MACE-MPA-0 (machine-learned potential) gives InGa3Al4Sb8 [R3m] a frequency of the lowest Γ-point optical mode (negative values denote imaginary frequencies) of 21.92 cm-1.